Within HISS, a substitutional nickel impurity at the hafnium site in monoclinic hafnium oxide in P21/c, No. 14 (spin-polarized, total moment 2 μB at charge state +2 and 1 μB at charge state +1) (remark: the same atoms are lower as another defect) is found to have a mass-weighted displacement ΔQ between charge states +2 and +1 of 3.26 amu^½ Å and a maximum atomic displacement between charge states +2 and +1 of 0.13 Å.
Within DFT-r2SCAN, Pd on Si's site in beta-Si3N4 in P63/m (net spin 1 μB at charge +1 and 2 μB at charge 0) (remark: the spin is unsure) is found to have a mass-weighted displacement ΔQ between charge states +1 and 0 of 1.87 amu^½ Å and a maximum atomic displacement between charge states +1 and 0 of 0.17 Å.
Within HISS, interstitial silicon in 4H-silicon carbide (spin-polarized, total moment 1 μB at charge state -1 and 0 μB at charge state -2) (remark: one charge is never the lowest (negative U)) is found to have a mass-weighted displacement ΔQ between charge states -1 and -2 of 1.49 amu^½ Å and a maximum atomic displacement between charge states -1 and -2 of 0.18 Å.